Simulation summary

Q: What does PBEsol give for D022 NbAl3 (space group No. 139)?
A: The lowest optical phonon frequency at Γ (imaginary shown as negative) is 174.4 cm-1.

Q: What does PBEsol give for WC-type VN (space group P-6m2) (+2% uniaxial strain along [1-100])?
A: The lowest optical phonon frequency at Γ (imaginary shown as negative) is 567.6 cm-1.

Task: estimate the MACE-MPA-0 (machine-learned potential) result for TaNb3 (space group Pm-3n) (on the lattice of TaMo3).
Answer: lowest optical phonon frequency at Γ (imaginary shown as negative) 80.16 cm-1

Task: estimate the MACE-MPA-0 (machine-learned potential) result for tetragonal InGaP2 (space group No. 115) (using the InGaAs2 cell parameters).
Answer: lowest optical phonon frequency at Γ (imaginary shown as negative) 88.28 cm-1